Computed values

| crystal | symmetry | system | functional | atomic volume [Å^3/atom] |
|---|---|---|---|---|
| CoSiSO2 | Pmc2_1, No. 26 | at 4 GPa | rVV10 | 11.6 |
| PtZn2Ge | P63/mmc | - | BEEF-vdW | 16.8 |
| LuTaSe4 | P2/c, No. 13 | - | hybrid DFT (HSE06) | 24.5 |
| TaNbN | P-3m1, No. 164 | - | rVV10 | 14.0 |
| Ta2Ru3Al | P4/mmm, No. 123 | - | HSE12s+SOC | 14.7 |
| YIn4P5 | I-4m2, No. 119 | - | DFT (r2SCAN) | 26.9 |
| Sc2S3 | R-3c, No. 167 | +0.8% biaxial strain in the (11-20) plane | MACE-MPA-0 (machine-learned potential) | 21.4 |
| Pb2AlTaO6 | Pmm2, No. 25 | - | DFT (r2SCAN) | 12.2 |